First-principles data

B3LYP-D4/C-PCM with 12 explicit outer waters gives aqueous [Fe(C2H7O7P2)(H2O)4]²⁺ (octahedral, sextet, ligand bound by 2 phosphoryl O, protonated at alcohol O and phosphoryl O ×3; ligand, in any protonation state: 1-hydroxyethane-1,1-diphosphonate) an average Fe–O bond distance for coordinated phosphoryl groups of 1.980 Å, a d_avg(Fe–OH₂) of 2.061 Å, a number of H-bonds donated by the solute to the outer waters of 11 and a count of accepted hydrogen bonds from outer-sphere water of 4.

B3LYP-D4/C-PCM with 12 explicit outer waters predicts that [Fe(C2H6O7P2)(H2O)4]⁰(aq) (octahedral, quintet, ligand bound by 2 phosphoryl O, protonated at alcohol O and phosphoryl O ×2; ligand, in any protonation state: 1-hydroxyethane-1,1-diphosphonate) has an average Fe–O bond distance for coordinated phosphoryl groups of 2.132 Å, a d_avg(Fe–OH₂) of 2.196 Å, a number of H-bonds donated by the solute to the outer waters of 5 and a count of accepted hydrogen bonds from outer-sphere water of 6.